compound; space group; case; functional; remark; E_surf [J/m^2]
cubic GaNiTa(111) surface; F-43m, No. 216; NSP calculation; DFT (r2SCAN); may be polar; 2.47
hexagonal ordered Ta0.5Nb0.5N(11-20) surface; P-6, No. 174; -; DFT (r2SCAN); -; 2.89
monoclinic ordered MgIn0.25Ga0.75SbSe(010) surface; Pm, No. 6; -; r²SCAN+rVV10; -; 0.63
CdGa4Sb4Se; R3m; (10-11) surface; r²SCAN+rVV10; -; 0.76
CoGaO3; C2/m; (100) surface, no spin; DFT (r2SCAN); -; 1.24
Sc7B8O3; P-3m1; (0001) surface; DFT (r2SCAN); -; 2.05
tetragonal CdCu2S4Si(001) surface; I-42m, No. 121; -; DFT (r2SCAN); -; 0.39
Li2SrGeS4; I-42m; (110) surface; DFT (r2SCAN); -; 0.57
tetragonal BiMgSe4Y4(100) surface; I4/m, No. 87; -; r²SCAN+rVV10; -; 0.79
monoclinic LiO18Sn5Sr3Y3(011) surface; P2_1/m, No. 11; -; DFT (r2SCAN); -; 0.97
TlAlGeSiO6; I41/a; (112) surface; DFT (r2SCAN); -; 1.21
hexagonal Ru3Sc2Si(11-22) surface; P6_3/mmc, No. 194; -; DFT (r2SCAN); -; 2.01
hexagonal N6Ta4Ti(11-22) surface; P6_322, No. 182; -; DFT (r2SCAN); -; 2.40
rhombohedral B3BiC3LuPdSc(01-18) surface; R3, No. 146; -; DFT (r2SCAN); -; 1.57
Sc3Ru4Sn; P4/mmm; (101) surface; DFT (r2SCAN); -; 2.07
tetragonal CaCs4P(103) surface; P4/nmm, No. 129; -; DFT (r2SCAN); perhaps lowered by a distortion; 0.14